Relaxed structures from a DFT study of interstitial H near the interface of Al2O3 on As-terminated GaAs(001)

They can include metastable forms and reference structures, such as a clean host or a free molecule. Learned potentials proposed many of the starting structures, and made any amorphous part.

A periodic cell (Al56As56Ga48H5O78, charge -1), relaxed in r2SCAN:
243
Lattice="11.3358 0 0 0 11.3358 0 -0.0883 -0.3394 31.3893" pbc="T T T"
As 9.638 3.465 0.034
As 3.579 3.538 0.209
As 1.075 6.567 0.24
As 7.547 7.306 0.303
As 0.88 0.399 0.38
H 0.015 5.507 0.487
As 10.3 10.049 0.567
As 4.899 10.154 0.728
As 6.542 0.685 0.818
Ga 8.608 5.286 1.397
Ga 11.164 2.517 1.628
Ga 2.665 5.281 1.654
Ga 0.012 8.104 1.792
Ga 5.899 8.193 1.875
Ga 2.785 10.979 1.857
Ga 8.483 11.003 2.029
Ga 5.036 3.104 2.123
As 7.16 3.984 3.009
As 4.232 6.764 3.022
H 4.193 4.024 3.136
As 9.861 6.686 3.125
As 1.318 3.841 3.151
As 1.443 9.483 3.243
As 4.156 1.081 3.278
As 9.93 1.142 3.281
As 7.172 9.525 3.448
Ga 5.656 5.318 4.449
Ga 8.45 2.572 4.58
Ga 11.284 5.287 4.557
Ga 2.883 8.082 4.605
Ga 0.008 10.974 4.619
Ga 2.76 2.517 4.656
Ga 8.557 8.034 4.723
Ga 5.635 10.997 4.665
As 7.063 1.118 6.024
As 4.247 3.946 6
As 9.87 3.93 6.05
As 1.414 6.681 5.998
As 1.38 1.058 6.075
As 7.027 6.683 6.053
As 9.951 9.546 6.055
As 4.224 9.554 6.055
Ga 5.633 2.524 7.432
Ga 0.032 8.123 7.435
Ga 8.49 10.994 7.421
Ga 11.283 2.477 7.451
Ga 2.829 5.31 7.451
Ga 8.455 5.313 7.477
Ga 5.66 8.151 7.454
Ga 2.808 10.978 7.473
As 4.244 1.083 8.861
As 9.884 1.061 8.885
As 1.39 3.888 8.864
As 7.049 3.894 8.895
As 4.23 6.749 8.88
As 9.909 6.74 8.856
As 1.405 9.538 8.885
As 7.077 9.58 8.863
Ga 2.816 2.482 10.285
Ga 8.465 2.478 10.301
Ga 5.651 5.341 10.289
Ga 11.3 5.307 10.272
Ga 2.818 8.147 10.315
Ga 8.495 8.151 10.276
Ga 11.302 10.945 10.277
Ga 5.673 11.018 10.278
As 1.395 1.027 11.669
As 7.088 1.063 11.75
As 4.233 3.935 11.698
As 9.846 3.938 11.708
As 1.386 6.7 11.71
As 7.09 6.735 11.722
As 4.246 9.604 11.685
As 9.873 9.554 11.731
Ga 11.256 2.441 13.004
Ga 5.69 2.562 13.098
Ga 11.264 8.078 13.107
Ga 5.689 8.212 13.071
Ga 2.837 10.999 13.13
Ga 2.803 5.305 13.155
Ga 8.452 5.325 13.231
Ga 8.493 10.973 13.206
As 1.357 3.763 14.433
As 9.953 1.087 14.54
As 4.261 1.184 14.48
As 4.292 6.808 14.496
As 1.383 9.489 14.457
As 7.037 9.537 14.615
As 7.037 3.887 14.68
As 9.907 6.723 14.666
Ga 11.228 5.031 15.904
Ga 2.833 8.174 15.915
Ga 0.114 10.972 15.9
Ga 5.66 11.13 15.904
Ga 2.799 2.49 15.983
Ga 5.488 5.306 16.02
Ga 8.534 2.429 16.078
Ga 8.538 8.221 16.121
As 1.921 6.059 17.011
As 9.585 10.139 17.147
As 3.703 10.196 17.159
As 1.853 0.61 17.396
As 3.702 4.337 17.436
As 7.039 1.021 17.545
As 10.123 3.589 17.504
As 7.049 6.687 17.508
H 5.941 2.107 17.715
H 1.438 6.288 18.429
Al 8.7 5.21 18.594
Al 10.04 9.84 19.417
Al 4.242 10.262 19.507
O 9.739 6.113 19.696
Al 6.397 7.393 19.727
O 10.902 8.328 19.964
O 5.069 8.732 20.023
O 5.309 0.291 20.096
O 8.409 10.134 20.122
O 8.183 4.342 20.159
O 2.237 7.493 20.237
O 2.575 10.312 20.182
Al 7.27 0.129 20.287
O 2.726 1.989 20.271
Al 1.478 0.571 20.417
O 5.477 3.249 20.425
Al 1.192 9.074 20.399
O 0.064 10.654 20.412
O 5.129 6.258 20.455
O 8.255 1.606 20.563
Al 4.442 1.795 20.581
O 0.258 1.964 20.609
O 0.355 4.631 20.627
Al 3.943 7.553 20.712
Al 7.243 3.07 20.821
O 2.843 4.684 20.811
Al 1.547 5.912 20.789
O 7.749 7.746 20.795
Al 9.887 4.76 20.931
Al 9.596 7.421 20.925
Al 1.533 3.268 20.95
Al 4.593 4.699 21.14
Al 9.984 1.662 21.289
Al 7.873 9.241 21.865
O 9.694 3.271 22.072
O 7.208 10.925 22.119
O 9.738 6.057 22.179
O 9.609 8.906 22.151
O 1.066 9.055 22.174
O 1.771 0.622 22.29
O 4.4 1.701 22.351
O 3.764 7.717 22.446
Al 10.937 10.127 22.396
O 10.144 0.405 22.497
O 1.323 6.368 22.51
O 7.009 2.905 22.597
O 1.48 3.445 22.894
O 4.851 4.538 22.854
O 4.153 10.248 22.926
Al 3.404 0.391 23.027
Al 2.07 7.909 23.027
O 6.68 8.527 23.162
Al 4.939 8.813 23.269
Al 8.57 3.063 23.425
Al 5.451 2.599 23.457
Al 1.346 1.8 23.586
Al 1.306 5.062 23.713
Al 7.516 0.226 23.755
Al 9.534 5.937 23.907
O 8.639 1.549 24.236
O 11.212 10.338 24.195
O 6.017 0.94 24.373
O 8.485 4.514 24.366
O 2.748 1.132 24.501
O 8.75 7.399 24.451
Al 10.051 0.413 24.554
O -0.035 1.805 24.622
Al 4.6 5.062 24.591
O 2.76 5.614 24.588
O 8.659 10.414 24.56
O 11.096 5.376 24.653
O 2.059 8.49 24.677
Al 6.738 7.668 24.819
O 4.942 3.322 24.949
O 4.926 8.244 24.936
O 6.285 5.936 25.017
Al 9.115 8.889 25.345
Al 0.78 9.525 25.413
Al 7.494 4.894 25.842
Al 3.487 9.012 25.815
O 4.261 10.6 25.942
Al 5.621 0.372 26.017
Al 2.866 0.558 26.198
O 7.565 8.525 26.257
O 10.724 8.752 26.293
Al -0.021 1.988 26.415
Al 2.737 6.036 26.389
O 1.923 10.354 26.396
O 10.305 0.505 26.497
O 4.158 5.048 26.48
Al 10.818 5.133 26.503
O 8.979 5.635 26.599
Al 4.726 3.388 26.73
O 4.463 1.519 26.842
O 1.715 1.889 26.81
O 10.594 3.473 26.948
O 6.997 0.073 26.951
O 6.554 3.83 26.96
O 1.14 5.615 26.954
O 3.172 7.689 26.964
Al 7.703 8.401 27.984
Al 11.103 8.684 28.122
Al 10.327 0.303 28.274
O 3.746 3.164 28.405
Al 8.824 5.669 28.383
O 7.403 6.735 28.473
Al 1.742 2.378 28.561
O 10.546 5.532 28.624
O 9.393 8.598 28.622
Al 6.936 0.143 28.677
O 11.203 1.772 28.685
Al 6.811 3.575 28.743
O 1.042 7.628 28.668
O 0.199 10.34 28.655
Al 4.444 1.405 28.77
Al 2.964 7.716 28.76
O 8.482 4.033 28.871
Al 1.041 5.751 28.909
O 5.132 -0.236 28.989
O 2.658 0.891 29.049
O 6.232 1.938 28.998
O 8.805 -0.004 29.104
Al 10.535 3.533 29.063
O 1.048 3.905 29.122
O 2.906 5.903 29.05
O 7.084 9.519 29.206
O 4.835 7.784 29.285
O 5.657 4.864 29.385
O 2.946 9.434 29.366
Al 3.897 4.5 29.626
Al 1.752 10.747 29.558
Al 6.103 6.572 29.743
Al 4.768 9.545 29.741
Al 8.762 9.722 29.984
H 7.08 -0.001 30.843

A periodic cell (Al56As56Ga48H5O78, charge +1), relaxed in r2SCAN:
243
Lattice="11.3358 0 0 0 11.3358 0 -0.0883 -0.3394 31.3893" pbc="T T T"
As 9.64 3.415 0.071
As 3.642 3.556 0.273
As 1.132 6.547 0.28
As 0.861 0.395 0.392
H 0.058 5.492 0.49
As 6.886 6.665 0.552
As 10.299 10.03 0.565
H 5.807 5.608 0.696
As 4.83 10.155 0.747
As 6.544 0.591 0.938
Ga 8.649 5.086 1.584
Ga 11.163 2.49 1.674
Ga 2.675 5.267 1.723
Ga 5.35 2.66 1.784
Ga 0.04 8.056 1.833
Ga 2.722 11.003 1.922
Ga 5.719 8.223 2.04
Ga 8.558 10.961 2.094
As 7.037 3.897 3.109
As 9.825 6.677 3.142
As 1.305 3.834 3.184
As 4.138 6.721 3.168
As 9.916 1.149 3.342
As 4.097 1.151 3.31
As 1.407 9.474 3.292
As 7.147 9.528 3.466
Ga 5.618 5.315 4.569
Ga 11.246 5.268 4.596
Ga 2.688 2.524 4.727
Ga 8.385 2.518 4.671
Ga 2.79 8.059 4.715
Ga 5.579 11.018 4.693
Ga 11.307 10.955 4.682
Ga 8.52 8.018 4.761
As 4.196 3.927 6.043
As 1.347 1.039 6.116
As 7.016 1.072 6.086
As 9.83 3.908 6.071
As 1.333 6.656 6.064
As 7.003 6.669 6.09
As 4.187 9.548 6.073
As 9.907 9.524 6.092
Ga 5.593 2.501 7.482
Ga 11.245 2.464 7.494
Ga 2.778 5.297 7.506
Ga 8.43 5.288 7.524
Ga 5.614 8.143 7.491
Ga 11.308 8.106 7.501
Ga 2.783 10.964 7.521
Ga 8.452 10.958 7.484
As 9.85 1.043 8.91
As 4.206 1.069 8.898
As 1.35 3.868 8.899
As 7.012 3.877 8.918
As 4.191 6.736 8.903
As 9.861 6.721 8.899
As 1.37 9.524 8.909
As 7.037 9.55 8.9
Ga 2.78 2.466 10.328
Ga 8.431 2.462 10.332
Ga 5.617 5.33 10.319
Ga 11.266 5.292 10.312
Ga 2.782 8.135 10.348
Ga 8.452 8.129 10.326
Ga 11.271 10.932 10.312
Ga 5.639 11.002 10.316
As 1.363 1.011 11.695
As 4.202 3.923 11.716
As 9.811 3.923 11.728
As 1.357 6.685 11.73
As 9.843 9.539 11.75
As 4.211 9.589 11.706
As 7.058 1.048 11.769
As 7.051 6.714 11.751
Ga 11.227 2.431 13.025
Ga 5.662 2.551 13.117
Ga 11.237 8.065 13.127
Ga 5.653 8.2 13.096
Ga 2.776 5.294 13.178
Ga 2.809 10.985 13.158
Ga 8.468 10.961 13.227
Ga 8.422 5.309 13.259
As 1.335 3.749 14.443
As 9.928 1.075 14.549
As 4.236 1.173 14.491
As 4.26 6.795 14.512
As 1.357 9.472 14.472
As 7.013 9.523 14.621
As 7.011 3.87 14.696
As 9.885 6.707 14.675
Ga 11.208 5.016 15.915
Ga 2.805 8.16 15.936
Ga 0.089 10.96 15.906
Ga 5.641 11.118 15.907
Ga 2.777 2.481 15.996
Ga 5.464 5.295 16.031
Ga 8.515 2.415 16.089
Ga 8.518 8.207 16.122
As 1.897 6.043 17.024
As 9.55 10.136 17.136
As 3.685 10.185 17.153
As 1.831 0.597 17.398
As 3.682 4.324 17.445
As 7.025 1.004 17.545
As 10.109 3.57 17.509
As 7.034 6.68 17.492
H 5.928 2.09 17.727
H 1.4 6.257 18.444
Al 8.692 5.213 18.572
Al 10.049 9.847 19.395
Al 4.256 10.264 19.49
O 9.744 6.123 19.658
Al 6.412 7.401 19.71
O 10.919 8.337 19.94
O 5.09 8.742 20.012
O 5.316 0.292 20.084
O 8.186 4.356 20.145
O 8.427 10.144 20.117
O 2.739 2.001 20.237
O 2.259 7.513 20.211
O 2.591 10.322 20.166
Al 7.277 0.135 20.262
Al 1.49 0.581 20.368
O 5.486 3.255 20.409
O 5.146 6.263 20.436
Al 1.21 9.085 20.371
O 0.071 10.662 20.395
O 8.26 1.614 20.547
Al 4.452 1.801 20.554
O 0.27 1.973 20.583
O 0.366 4.643 20.593
Al 1.559 5.927 20.736
Al 3.963 7.558 20.689
Al 7.25 3.08 20.8
O 2.854 4.699 20.777
O 7.763 7.755 20.777
Al 1.547 3.281 20.899
Al 9.898 4.767 20.89
Al 9.609 7.431 20.888
Al 4.602 4.707 21.112
Al 9.993 1.674 21.256
Al 7.894 9.25 21.843
O 9.708 3.282 22.044
O 9.754 6.068 22.14
O 9.627 8.91 22.139
O 1.083 9.068 22.149
O 7.212 10.927 22.106
O 1.788 0.621 22.247
O 4.41 1.698 22.328
O 3.79 7.717 22.427
Al 10.954 10.14 22.351
O 10.147 0.417 22.473
O 1.345 6.382 22.468
O 7.018 2.923 22.583
O 1.508 3.454 22.846
O 4.856 4.544 22.833
Al 3.413 0.384 22.991
Al 2.093 7.923 22.986
O 4.158 10.239 22.968
O 6.711 8.527 23.164
Al 4.968 8.805 23.251
Al 5.455 2.609 23.426
Al 8.585 3.073 23.394
Al 1.368 1.809 23.519
Al 1.331 5.067 23.646
Al 7.527 0.234 23.732
Al 9.551 5.953 23.855
O 8.65 1.562 24.216
O 11.236 10.366 24.157
O 6.03 0.947 24.36
O 8.527 4.522 24.356
Al 10.068 0.431 24.487
O 2.746 1.129 24.47
O 8.765 7.391 24.459
O -0.019 1.839 24.55
Al 4.608 5.065 24.563
O 11.118 5.381 24.602
O 2.762 5.61 24.566
O 2.081 8.49 24.647
O 8.675 10.427 24.555
Al 6.761 7.665 24.815
O 4.937 3.324 24.925
O 4.951 8.234 24.928
O 6.303 5.932 25.019
Al 9.129 8.898 25.328
Al 0.802 9.537 25.356
Al 7.527 4.891 25.815
Al 3.508 8.998 25.776
O 4.257 10.595 25.942
Al 5.625 0.359 25.983
Al 2.863 0.544 26.155
Al 0.019 2.031 26.314
Al 2.726 6.038 26.348
O 7.599 8.505 26.287
O 10.752 8.77 26.256
Al 10.837 5.121 26.406
O 1.911 10.354 26.389
O 10.345 0.567 26.468
O 4.143 5.042 26.476
O 9.013 5.625 26.628
Al 4.731 3.387 26.695
O 4.474 1.515 26.825
O 1.725 1.881 26.798
O 6.987 0.029 26.933
O 10.657 3.488 26.94
O 6.575 3.82 26.92
O 3.168 7.687 26.942
O 1.12 5.645 26.953
Al 7.765 8.444 28.017
Al 11.156 8.732 28.058
Al 10.374 0.394 28.226
O 3.737 3.144 28.405
Al 8.867 5.639 28.405
Al 1.758 2.385 28.542
Al 6.953 0.155 28.644
O 7.514 6.792 28.618
O 9.464 8.67 28.602
Al 4.448 1.391 28.725
Al 6.82 3.563 28.688
O 1.045 7.646 28.664
Al 2.95 7.732 28.726
O 0.201 10.388 28.651
O 11.245 1.815 28.762
O 10.559 5.501 28.771
O 8.478 4.018 28.892
Al 1.05 5.764 28.889
O 5.155 -0.243 29.003
O 6.234 1.933 28.976
O 8.84 0.124 29.062
O 2.671 0.898 29.067
Al 10.6 3.561 29.112
O 1.116 3.925 29.148
O 2.919 5.931 29.068
O 4.868 7.837 29.232
O 5.638 4.862 29.281
O 7.207 9.578 29.28
O 2.929 9.44 29.377
Al 3.884 4.492 29.597
Al 6.056 6.561 29.64
Al 1.747 10.771 29.553
Al 4.722 9.567 29.746
Al 8.92 9.872 29.884
H 6.838 0.411 30.872

A periodic cell (Al56As56Ga48H5O78, charge +1), relaxed in r2SCAN:
243
Lattice="11.3358 0 0 0 11.3358 0 -0.0883 -0.3394 31.3893" pbc="T T T"
As 9.608 3.474 0.05
As 3.729 3.456 0.189
As 1.002 6.535 0.204
As 7.554 7.293 0.3
As 0.869 0.386 0.379
H 11.138 5.599 0.355
As 10.318 10.011 0.556
As 4.864 10.181 0.727
As 6.574 0.613 0.931
Ga 2.272 4.858 1.405
Ga 8.563 5.273 1.42
Ga 11.084 2.447 1.628
Ga 5.379 2.662 1.836
Ga 5.987 8.271 1.845
Ga 0.022 8.069 1.851
Ga 2.753 11.016 1.889
Ga 8.58 10.945 2.083
H 3.598 6.076 2.347
As 7.073 3.979 3.042
As 9.823 6.678 3.143
As 1.223 3.752 3.233
As 4.11 1.148 3.313
As 9.913 1.141 3.336
As 4.451 6.961 3.283
As 1.441 9.489 3.265
As 7.171 9.57 3.487
Ga 8.408 2.573 4.623
Ga 5.72 5.304 4.614
Ga 11.246 5.316 4.599
Ga 2.73 2.518 4.738
Ga 2.822 8.147 4.733
Ga 0.004 10.97 4.67
Ga 5.612 11.049 4.703
Ga 8.559 8.054 4.755
As 4.223 3.954 6.038
As 1.388 6.676 6.041
As 1.37 1.053 6.121
As 7.05 1.125 6.068
As 9.854 3.929 6.068
As 7.061 6.702 6.115
As 4.226 9.595 6.104
As 9.944 9.551 6.093
Ga 5.623 2.527 7.481
Ga 11.267 2.484 7.493
Ga 2.811 5.322 7.509
Ga 8.472 5.308 7.541
Ga 0.015 8.128 7.49
Ga 5.646 8.163 7.506
Ga 2.806 10.995 7.545
Ga 8.482 10.995 7.47
As 4.238 1.099 8.904
As 9.874 1.066 8.912
As 1.377 3.889 8.892
As 7.038 3.901 8.922
As 9.907 6.744 8.899
As 4.219 6.757 8.909
As 1.397 9.541 8.915
As 7.071 9.582 8.894
Ga 2.805 2.491 10.331
Ga 8.454 2.482 10.337
Ga 5.643 5.349 10.326
Ga 11.297 5.309 10.316
Ga 8.485 8.153 10.318
Ga 11.293 10.949 10.314
Ga 5.667 11.023 10.318
Ga 2.807 8.153 10.356
As 1.387 1.03 11.691
As 4.226 3.943 11.719
As 9.837 3.941 11.727
As 1.383 6.701 11.735
As 7.081 6.737 11.745
As 4.238 9.609 11.706
As 7.083 1.065 11.772
As 9.866 9.557 11.752
Ga 11.247 2.444 13.025
Ga 5.683 2.566 13.121
Ga 11.257 8.079 13.129
Ga 5.678 8.216 13.095
Ga 2.799 5.309 13.185
Ga 2.829 11.002 13.157
Ga 8.488 10.974 13.232
Ga 8.444 5.326 13.258
As 1.354 3.763 14.442
As 9.949 1.087 14.549
As 4.254 1.188 14.491
As 4.285 6.811 14.51
As 1.378 9.487 14.467
As 7.032 9.537 14.624
As 7.031 3.887 14.693
As 9.903 6.723 14.676
Ga 11.224 5.029 15.912
Ga 2.824 8.174 15.931
Ga 0.108 10.97 15.907
Ga 5.655 11.13 15.908
Ga 2.793 2.492 15.999
Ga 5.483 5.309 16.031
Ga 8.531 2.426 16.087
Ga 8.533 8.219 16.129
As 1.912 6.06 17.015
As 9.57 10.145 17.139
As 3.7 10.194 17.152
As 1.847 0.606 17.395
As 3.695 4.341 17.442
As 7.035 1.02 17.542
As 10.126 3.58 17.503
As 7.047 6.686 17.496
H 5.938 2.107 17.714
H 1.419 6.287 18.43
Al 8.698 5.209 18.576
Al 10.043 9.838 19.403
Al 4.249 10.256 19.496
O 9.743 6.113 19.669
Al 6.404 7.392 19.715
O 10.911 8.327 19.945
O 5.078 8.731 20.013
O 5.312 0.285 20.081
O 8.185 4.342 20.139
O 8.414 10.132 20.11
O 2.73 1.988 20.244
O 2.246 7.497 20.217
O 2.581 10.311 20.166
Al 7.271 0.127 20.267
Al 1.483 0.57 20.386
O 5.479 3.244 20.402
O 5.137 6.253 20.436
Al 1.201 9.073 20.38
O 0.065 10.652 20.401
O 8.259 1.602 20.544
Al 4.444 1.791 20.557
O 0.262 1.961 20.586
O 0.36 4.631 20.599
Al 3.951 7.547 20.693
Al 7.245 3.068 20.794
O 2.846 4.686 20.786
Al 1.55 5.914 20.755
O 7.756 7.743 20.78
Al 1.538 3.268 20.912
Al 9.893 4.756 20.901
Al 9.603 7.42 20.9
Al 4.596 4.694 21.11
Al 9.987 1.661 21.262
Al 7.883 9.241 21.841
O 9.701 3.269 22.048
O 9.616 8.904 22.137
O 7.205 10.921 22.101
O 9.749 6.055 22.151
O 1.075 9.057 22.157
O 1.775 0.614 22.262
O 4.398 1.695 22.329
O 3.775 7.71 22.429
Al 10.945 10.127 22.364
O 10.146 0.406 22.481
O 1.33 6.37 22.481
O 7.01 2.906 22.573
O 4.852 4.527 22.83
O 1.489 3.441 22.861
Al 3.404 0.385 23.003
Al 2.08 7.91 23.001
O 4.143 10.236 22.956
O 6.692 8.523 23.151
Al 4.95 8.803 23.25
Al 5.447 2.609 23.423
Al 8.572 3.061 23.393
Al 1.348 1.797 23.541
Al 7.51 0.226 23.73
Al 1.318 5.056 23.664
Al 9.542 5.935 23.87
O 8.635 1.55 24.216
O 11.213 10.337 24.173
O 8.502 4.509 24.347
O 6.012 0.938 24.352
O 8.758 7.387 24.443
Al 10.046 0.411 24.496
O 2.738 1.128 24.482
O 8.659 10.417 24.542
O -0.037 1.809 24.577
Al 4.608 5.06 24.559
O 11.108 5.363 24.62
O 2.764 5.605 24.558
O 2.067 8.477 24.663
Al 6.75 7.662 24.798
O 4.954 3.324 24.929
O 4.937 8.232 24.924
O 6.291 5.93 25
Al 9.123 8.89 25.314
Al 0.787 9.521 25.379
Al 7.506 4.889 25.809
Al 3.5 8.994 25.786
O 4.25 10.591 25.948
Al 5.613 0.362 25.982
Al 2.853 0.542 26.167
O 7.579 8.519 26.248
Al -0.017 1.991 26.346
Al 2.734 6.039 26.337
O 10.732 8.751 26.271
Al 10.829 5.116 26.439
O 1.904 10.351 26.393
O 10.305 0.529 26.491
O 4.149 5.044 26.47
O 9.001 5.615 26.589
Al 4.732 3.388 26.699
O 4.461 1.516 26.823
O 1.699 1.87 26.806
O 6.988 0.053 26.921
O 6.562 3.836 26.942
O 1.141 5.615 26.94
O 10.631 3.468 26.955
O 3.175 7.679 26.954
Al 7.716 8.409 27.972
Al 11.121 8.693 28.081
Al 10.329 0.329 28.258
O 3.768 3.161 28.397
Al 8.842 5.657 28.362
Al 1.704 2.355 28.548
O 7.435 6.742 28.483
Al 6.944 0.145 28.633
O 9.412 8.611 28.605
Al 4.443 1.405 28.728
O 11.196 1.778 28.748
Al 6.824 3.572 28.709
O 10.553 5.513 28.664
O 1.044 7.627 28.66
Al 2.963 7.715 28.743
O 0.189 10.348 28.658
O 8.497 4.019 28.863
Al 1.047 5.742 28.859
O 5.145 -0.229 28.995
O 6.243 1.935 28.98
Al 10.54 3.544 29.038
O 8.805 0.023 29.109
O 2.655 0.895 29.052
O 1.07 3.9 29.136
O 2.907 5.909 29.086
O 7.112 9.535 29.221
O 4.85 7.794 29.285
O 5.675 4.865 29.381
O 2.949 9.432 29.371
Al 1.751 10.747 29.53
Al 3.916 4.502 29.583
Al 6.116 6.575 29.722
Al 4.767 9.551 29.722
Al 8.81 9.735 29.937
H 6.838 0.489 30.867

A periodic cell (Al56As56Ga48H5O78, net moment 1 μB), relaxed in r2SCAN:
243
Lattice="11.3358 0 0 0 11.3358 0 -0.0883 -0.3394 31.3893" pbc="T T T"
As 9.684 3.489 0.034
As 7.539 7.383 0.238
As 3.61 3.577 0.257
As 1.181 6.613 0.269
As 1.066 0.503 0.409
H 0.142 5.528 0.496
As 10.275 10.08 0.495
As 4.891 10.133 0.712
As 6.578 0.58 0.907
Ga 8.916 5.538 1.09
Ga 11.278 2.511 1.578
Ga 5.303 2.598 1.692
Ga 2.726 5.321 1.711
Ga 0.012 8.18 1.746
Ga 5.927 8.188 1.891
Ga 2.833 11.052 1.875
Ga 8.594 10.924 2.045
H 7.674 4.709 2.434
As 9.887 6.714 3.104
As 4.263 6.751 3.076
As 1.347 3.866 3.156
As 1.468 9.512 3.221
As 4.155 1.15 3.334
As 9.965 1.167 3.251
As 6.842 3.723 3.279
As 7.159 9.554 3.456
Ga 5.558 5.344 4.626
Ga 11.288 5.293 4.553
Ga 2.859 8.092 4.617
Ga 0.014 10.972 4.608
Ga 2.708 2.533 4.697
Ga 8.497 2.469 4.682
Ga 8.543 8.043 4.709
Ga 5.628 11.022 4.701
As 1.397 6.685 6.007
As 9.949 9.54 6.047
As 1.365 1.048 6.089
As 7.065 1.077 6.095
As 4.179 3.926 6.075
As 9.875 3.939 6.055
As 7.037 6.684 6.069
As 4.212 9.557 6.059
Ga 0.017 8.123 7.447
Ga 5.626 2.51 7.474
Ga 11.274 2.474 7.472
Ga 2.776 5.321 7.504
Ga 8.454 5.3 7.505
Ga 5.641 8.153 7.47
Ga 2.801 10.973 7.494
Ga 8.497 10.952 7.469
As 4.228 1.075 8.882
As 9.879 1.052 8.899
As 1.362 3.88 8.896
As 7.038 3.892 8.91
As 4.214 6.749 8.892
As 9.898 6.738 8.867
As 1.391 9.535 8.892
As 7.065 9.556 8.887
Ga 2.801 2.475 10.31
Ga 8.454 2.468 10.317
Ga 5.636 5.341 10.307
Ga 11.276 5.303 10.299
Ga 2.802 8.147 10.331
Ga 8.481 8.134 10.303
Ga 11.295 10.939 10.298
Ga 5.661 11.007 10.297
As 1.383 1.02 11.684
As 4.22 3.932 11.706
As 9.826 3.933 11.721
As 1.372 6.696 11.717
As 7.075 6.725 11.738
As 9.86 9.548 11.738
As 4.23 9.599 11.696
As 7.075 1.056 11.756
Ga 11.241 2.437 13.014
Ga 5.677 2.557 13.107
Ga 11.25 8.073 13.116
Ga 5.672 8.206 13.082
Ga 2.825 10.994 13.146
Ga 2.788 5.302 13.164
Ga 8.434 5.316 13.25
Ga 8.48 10.966 13.215
As 1.344 3.76 14.434
As 9.938 1.082 14.54
As 4.248 1.181 14.484
As 4.274 6.803 14.499
As 1.369 9.481 14.461
As 7.022 9.533 14.616
As 7.02 3.88 14.688
As 9.893 6.718 14.669
Ga 11.214 5.025 15.906
Ga 2.817 8.169 15.922
Ga 0.099 10.966 15.899
Ga 5.646 11.125 15.905
Ga 2.783 2.487 15.986
Ga 5.471 5.303 16.023
Ga 8.522 2.422 16.081
Ga 8.523 8.217 16.121
As 1.903 6.055 17.011
As 9.561 10.143 17.136
As 3.686 10.194 17.151
As 1.835 0.608 17.39
As 3.685 4.334 17.436
As 7.024 1.017 17.54
As 10.109 3.584 17.502
As 7.029 6.689 17.494
H 5.927 2.105 17.711
H 1.415 6.284 18.428
Al 8.682 5.215 18.576
Al 10.023 9.85 19.404
Al 4.225 10.27 19.499
O 9.725 6.12 19.67
Al 6.38 7.402 19.712
O 10.888 8.337 19.945
O 5.055 8.743 20.012
O 5.29 0.3 20.082
O 8.167 4.351 20.14
O 8.392 10.142 20.105
O 2.222 7.505 20.22
O 2.558 10.321 20.172
Al 7.252 0.138 20.267
O 2.706 1.994 20.252
Al 1.459 0.579 20.403
O 5.46 3.256 20.405
O 5.111 6.267 20.435
Al 1.175 9.083 20.385
O 0.045 10.663 20.401
O 8.239 1.613 20.548
Al 4.422 1.805 20.561
O 0.24 1.971 20.593
O 0.34 4.638 20.607
Al 3.927 7.562 20.697
Al 7.226 3.079 20.8
O 2.825 4.691 20.793
Al 1.531 5.921 20.765
O 7.733 7.753 20.775
Al 1.515 3.274 20.929
Al 9.873 4.766 20.906
Al 9.58 7.43 20.899
Al 4.576 4.707 21.115
Al 9.967 1.669 21.274
Al 7.857 9.25 21.841
O 9.679 3.28 22.054
O 9.591 8.914 22.131
O 7.188 10.933 22.099
O 9.728 6.067 22.151
O 1.048 9.064 22.161
O 1.749 0.628 22.277
O 4.375 1.717 22.332
O 3.748 7.729 22.431
Al 10.917 10.133 22.381
O 10.128 0.415 22.489
O 1.312 6.377 22.488
O 6.993 2.921 22.577
O 4.834 4.549 22.832
O 1.462 3.447 22.876
O 4.131 10.261 22.93
Al 3.384 0.405 23.01
Al 2.054 7.921 23.011
O 6.664 8.535 23.143
Al 4.923 8.825 23.25
Al 5.43 2.621 23.427
Al 8.553 3.074 23.404
Al 1.32 1.805 23.57
Al 7.494 0.238 23.73
Al 1.302 5.067 23.68
Al 9.527 5.95 23.874
O 8.617 1.561 24.221
O 11.179 10.333 24.188
O 5.992 0.953 24.339
O 8.482 4.527 24.347
O 8.748 7.407 24.434
Al 10.023 0.417 24.534
O 2.724 1.143 24.489
O 8.634 10.426 24.542
O -0.058 1.803 24.615
Al 4.59 5.079 24.566
O 11.09 5.376 24.62
O 2.747 5.622 24.569
O 2.041 8.495 24.666
Al 6.725 7.683 24.793
O 4.938 3.342 24.927
O 4.911 8.256 24.921
O 6.276 5.951 24.996
Al 9.109 8.903 25.322
Al 0.76 9.528 25.402
Al 7.493 4.915 25.814
Al 3.47 9.019 25.796
O 4.234 10.612 25.942
Al 5.594 0.384 25.973
Al 2.836 0.564 26.182
O 7.552 8.534 26.229
O 10.709 8.763 26.295
Al -0.048 1.983 26.402
Al 10.815 5.131 26.443
Al 2.722 6.051 26.363
O 1.893 10.366 26.387
O 10.273 0.511 26.51
O 4.145 5.063 26.466
O 8.993 5.639 26.583
Al 4.723 3.408 26.702
O 4.452 1.541 26.811
O 1.687 1.899 26.797
O 6.977 0.081 26.897
O 6.554 3.85 26.933
O 1.121 5.629 26.938
O 10.598 3.485 26.951
O 3.152 7.7 26.954
Al 7.684 8.405 27.951
Al 11.087 8.705 28.125
Al 10.296 0.303 28.292
O 3.752 3.174 28.401
Al 8.831 5.675 28.361
O 7.399 6.732 28.442
Al 1.716 2.375 28.543
Al 6.928 0.152 28.613
O 9.362 8.612 28.606
Al 4.44 1.419 28.714
O 11.175 1.78 28.698
Al 6.815 3.584 28.703
O 10.541 5.531 28.669
O 1.025 7.636 28.672
O 0.191 10.356 28.685
Al 2.947 7.729 28.751
O 8.485 4.035 28.856
Al 1.036 5.754 28.873
O 5.133 -0.208 28.982
O 2.666 0.905 28.999
O 6.235 1.949 28.963
Al 10.53 3.552 29.021
O 2.897 5.907 29.037
O 8.754 -0.015 29.112
O 1.051 3.908 29.119
O 7.016 9.516 29.168
O 4.825 7.779 29.27
O 5.66 4.862 29.366
O 2.96 9.448 29.362
Al 3.9 4.512 29.603
Al 1.771 10.773 29.558
Al 6.092 6.569 29.696
Al 4.804 9.548 29.694
Al 8.694 9.681 29.994
H 6.856 0.458 30.846
